First-principles data

C4H12Cl4S2Zr (Cc); r2SCAN+rVV10 shifted to the HSE06 gap; direct absorption onset at α = 1 μm⁻¹: 4.36 eV; theoretical offset of the absorption onset above the band gap: 0.03 eV; direct absorption onset at α = 10 μm⁻¹: 4.58 eV; α_dir(589 nm): 0.00 per μm; η_max of an ideal 0.5 μm thick solar cell (direct transitions only): 0.0 %
rhombohedral ordered Ba₀.₅Ca₀.₅Se (R3̄m, no. 166); r2SCAN+rVV10 shifted to the HSE06 gap; direct absorption onset at α = 1 μm⁻¹: 3.31 eV; theoretical offset of the absorption onset above the band gap: 0.61 eV; direct absorption onset at α = 10 μm⁻¹: 3.48 eV; α_dir(589 nm): 0.00 per μm; η_max of an ideal 0.5 μm thick solar cell (direct transitions only): 1.7 %
rhombohedral Fr₃Rb₅H₈ (R3̄m, no. 166); r2SCAN+rVV10 shifted to the HSE06 gap; direct absorption onset at α = 1 μm⁻¹: 3.23 eV; theoretical offset of the absorption onset above the band gap: 0.25 eV; direct absorption onset at α = 10 μm⁻¹: 3.81 eV; α_dir(589 nm): 0.00 per μm; η_max of an ideal 0.5 μm thick solar cell (direct transitions only): 2.4 %
trigonal FrGa(SO₄)₂ (P3̄, no. 147); r2SCAN shifted to the HSE06 gap; direct absorption onset at α = 1 μm⁻¹: 7.62 eV; theoretical offset of the absorption onset above the band gap: 0.77 eV; direct absorption onset at α = 10 μm⁻¹: 8.01 eV; α_dir(589 nm): 0.00 per μm; η_max of an ideal 0.5 μm thick solar cell (direct transitions only): 0.0 %
C13H14ClN3O3 (P-1); r2SCAN+rVV10 shifted to the HSE06 gap; direct absorption onset at α = 1 μm⁻¹: 4.39 eV; theoretical offset of the absorption onset above the band gap: 0.01 eV; direct absorption onset at α = 10 μm⁻¹: 4.42 eV; α_dir(589 nm): 0.00 per μm; η_max of an ideal 0.5 μm thick solar cell (direct transitions only): 0.0 %
monoclinic Cs₃VO₃S (P2₁/m, no. 11); r2SCAN+rVV10 shifted to the HSE06 gap; direct absorption onset at α = 1 μm⁻¹: 4.42 eV; theoretical offset of the absorption onset above the band gap: 0.07 eV; direct absorption onset at α = 10 μm⁻¹: 4.49 eV; α_dir(589 nm): 0.00 per μm; η_max of an ideal 0.5 μm thick solar cell (direct transitions only): 0.0 %
monoclinic PbGaCl₃ (C2/m, no. 12); r2SCAN+rVV10 shifted to the HSE06 gap; direct absorption onset at α = 1 μm⁻¹: 3.85 eV; theoretical offset of the absorption onset above the band gap: 0.19 eV; direct absorption onset at α = 10 μm⁻¹: 4.26 eV; α_dir(589 nm): 0.00 per μm; η_max of an ideal 0.5 μm thick solar cell (direct transitions only): 0.2 %
trigonal CaPd(PO₄)₂ (P3̄, no. 147); r2SCAN shifted to the HSE06 gap; direct absorption onset at α = 1 μm⁻¹: 3.29 eV; theoretical offset of the absorption onset above the band gap: 0.13 eV; direct absorption onset at α = 10 μm⁻¹: 3.30 eV; α_dir(589 nm): 0.00 per μm; η_max of an ideal 0.5 μm thick solar cell (direct transitions only): 2.2 %
monoclinic HgPdP₂O₇ (C2/c, no. 15); r2SCAN shifted to the HSE06 gap; direct absorption onset at α = 1 μm⁻¹: 3.70 eV; theoretical offset of the absorption onset above the band gap: 0.28 eV; direct absorption onset at α = 10 μm⁻¹: 5.38 eV; α_dir(589 nm): 0.00 per μm; η_max of an ideal 0.5 μm thick solar cell (direct transitions only): 0.6 %
BaCa2S3 (P-3m1); r2SCAN+rVV10 shifted to the HSE06 gap; direct absorption onset at α = 1 μm⁻¹: 3.61 eV; theoretical offset of the absorption onset above the band gap: 0.61 eV; direct absorption onset at α = 10 μm⁻¹: 3.79 eV; α_dir(589 nm): 0.00 per μm; η_max of an ideal 0.5 μm thick solar cell (direct transitions only): 0.7 %
monoclinic bismuth scandate (C2/c, no. 15); r2SCAN shifted to the HSE06 gap; direct absorption onset at α = 1 μm⁻¹: 4.07 eV; theoretical offset of the absorption onset above the band gap: 0.18 eV; direct absorption onset at α = 10 μm⁻¹: 4.62 eV; α_dir(589 nm): 0.00 per μm; η_max of an ideal 0.5 μm thick solar cell (direct transitions only): 0.0 %
tetragonal Cs₃P₇ (P4₁, no. 76); r2SCAN+rVV10 shifted to the HSE06 gap; direct absorption onset at α = 1 μm⁻¹: 3.16 eV; theoretical offset of the absorption onset above the band gap: 0.08 eV; direct absorption onset at α = 10 μm⁻¹: 3.23 eV; α_dir(589 nm): 0.00 per μm; η_max of an ideal 0.5 μm thick solar cell (direct transitions only): 3.0 %
BaZn(SO4)2 (P-3); r2SCAN shifted to the HSE06 gap; direct absorption onset at α = 1 μm⁻¹: 8.42 eV; theoretical offset of the absorption onset above the band gap: 1.06 eV; direct absorption onset at α = 10 μm⁻¹: 8.79 eV; α_dir(589 nm): 0.00 per μm; η_max of an ideal 0.5 μm thick solar cell (direct transitions only): 0.0 %
Cs2CdBr2Cl2 (I4/mmm); r2SCAN+rVV10 shifted to the HSE06 gap; direct absorption onset at α = 1 μm⁻¹: 4.40 eV; theoretical offset of the absorption onset above the band gap: 0.34 eV; direct absorption onset at α = 10 μm⁻¹: 5.16 eV; α_dir(589 nm): 0.00 per μm; η_max of an ideal 0.5 μm thick solar cell (direct transitions only): 0.0 %
triclinic SrCaCoO₄ (P1̄, no. 2); r2SCAN+U shifted to the HSE06 gap; direct absorption onset at α = 1 μm⁻¹: 3.20 eV; theoretical offset of the absorption onset above the band gap: 0.07 eV; direct absorption onset at α = 10 μm⁻¹: 3.63 eV; α_dir(589 nm): 0.00 per μm; η_max of an ideal 0.5 μm thick solar cell (direct transitions only): 2.7 %
tetragonal NaLiTl₂Cl₈ (I4̄, no. 82); r2SCAN+rVV10 shifted to the HSE06 gap; direct absorption onset at α = 1 μm⁻¹: 3.30 eV; theoretical offset of the absorption onset above the band gap: 0.02 eV; direct absorption onset at α = 10 μm⁻¹: 3.75 eV; α_dir(589 nm): 0.00 per μm; η_max of an ideal 0.5 μm thick solar cell (direct transitions only): 2.2 %